First-principles data

Crystal & System & Theory & Remark & Result \\
\hline
Ru(0001)-(2×2) with 0.25 ML of O in hcp sites & N atom (bonded to H and 2 C) of intact adsorbed imidazole, coverage 0.99 per nm² & r²SCAN ΔSCF on r²SCAN+rVV10 geometries & not checked against measurements & initial-state part of the N 1s shift (relative to N bonded to H and 2 C in gaseous imidazole, after adding the adsorbate-free surface's work function) 1.92 eV \\
InGaZnO$_{4}$ quenched into the amorphous state at 3 K ps⁻¹ & O atom (bonded to 4 In; to 4 In and 1 Zn without the defect; 2.61 Å from the defect) at an O vacancy holding one H (charge +1; as H on metal; the missing O was bonded to 2 In and 1 Ga; nearest metals Ga at 1.9 Å, In at 2.0 Å, In at 2.4 Å, Ga at 3.3 Å and Zn at 3.4 Å) & LAK on r²SCAN geometries & such values missed their lab check; a learned potential made the glass & ¹⁷O quadrupole coupling C_Q (eQV_zz/h) 2.81 MHz \\